Computed values

- MgHfZnCd in Cm: PBEsol density of electronic states g(E) within roughly 0.4 eV on either side of the Fermi level 0.411 states/eV per atom, E − E(Pmmm ordering) -12.55 meV/atom
- Cu<sub>2</sub>ZnGaTe<sub>4</sub> in Aem2: r2SCAN+SOC density of electronic states g(E) within roughly 0.4 eV on either side of the Fermi level 0.379 states/eV per atom
- Nb<sub>3</sub>VSe<sub>10</sub> in Pm, +2% biaxial strain in the (001) plane: rev-vdW-DF2 density of electronic states g(E) within roughly 0.4 eV on either side of the Fermi level 0.300 states/eV per atom, E<sub>strain</sub> 5.548 meV/atom, half-trace of the in-plane stress tensor (compression negative) 1.708 GPa
- HfTiRh<sub>6</sub>In<sub>4</sub> in Amm2: PBEsol density of electronic states g(E) within roughly 0.4 eV on either side of the Fermi level 0.477 states/eV per atom
- SrMgNiPdSi<sub>2</sub> in Cm: r2SCAN density of electronic states g(E) within roughly 0.4 eV on either side of the Fermi level 0.418 states/eV per atom, E − E(P2/m ordering) 15.74 meV/atom
- NbHfPt<sub>2</sub>Se<sub>8</sub> in C2/m, on the lattice of NbHfPt2S8: rev-vdW-DF2 density of electronic states g(E) within roughly 0.4 eV on either side of the Fermi level 0.309 states/eV per atom
- Pt<sub>6</sub>FeIr in P-3m1: r2SCAN density of electronic states g(E) within roughly 0.4 eV on either side of the Fermi level 1.114 states/eV per atom, spin polarisation of the electronic states near the Fermi level -16.97 %, largest local magnetic moment (spin contribution) 3.521 μB
- Fe4ZnGa in C2/m, spins up-up-down: PBEsol density of electronic states g(E) within roughly 0.4 eV on either side of the Fermi level 0.932 states/eV per atom, spin polarisation of the electronic states near the Fermi level 5.72 %, largest local magnetic moment (spin contribution) 2.139 μB, total energy with respect to the ferromagnetically initialised state 141.2 meV per Fe atom
- IrGa<sub>4</sub>Al in I4/mcm, -2.4% biaxial strain in the (001) plane: HSE06 density of electronic states g(E) within roughly 0.4 eV on either side of the Fermi level 0.316 states/eV per atom, E<sub>strain</sub> 11.22 meV/atom, half-trace of the in-plane stress tensor (compression negative) -4.314 GPa
- Ni12AlSb3 in P4/mmm, on the lattice of Ni12AlAs3: LDA density of electronic states g(E) within roughly 0.4 eV on either side of the Fermi level 0.584 states/eV per atom
- Pt<sub>2</sub>CoPdNi<sub>4</sub>Si<sub>4</sub> in Amm2, +1% biaxial strain in the (001) plane, other dimensions held: r2SCAN density of electronic states g(E) within roughly 0.4 eV on either side of the Fermi level 0.355 states/eV per atom, E<sub>strain</sub> 3.402 meV/atom, half-trace of the in-plane stress tensor (compression negative) 4.349 GPa
- Ti<sub>6</sub>MoCu in Cmmm: r2SCAN+SOC density of electronic states g(E) within roughly 0.4 eV on either side of the Fermi level 1.256 states/eV per atom, E − E(I4/mmm ordering) 1.487 meV/atom
- RhPdIn<sub>2</sub> in Fm-3m: mBEEF (remark: doubtful) density of electronic states g(E) within roughly 0.4 eV on either side of the Fermi level 0.528 states/eV per atom
- Ru<sub>2</sub>CoNiAl<sub>4</sub> in P4/mmm, P4/mmm order with 100% unlike pairs: r2SCAN density of electronic states g(E) within roughly 0.4 eV on either side of the Fermi level 0.265 states/eV per atom
- Al<sub>3</sub>SbAs<sub>2</sub> in P-3m1, P-3m1 order with 33% unlike pairs: WC density of electronic states g(E) within roughly 0.4 eV on either side of the Fermi level 0.326 states/eV per atom
- NbSn<sub>2</sub> in Fddd: PBEsol density of electronic states g(E) within roughly 0.4 eV on either side of the Fermi level 0.526 states/eV per atom, shear modulus (VRH average) 53.42 GPa, VRH-averaged elastic modulus E 137.7 GPa, Hill-averaged Poisson ratio 0.288, v<sub>L</sub> (polycrystal) 4.643 km/s, transverse wave speed c<sub>T</sub> in a polycrystalline solid 2.531 km/s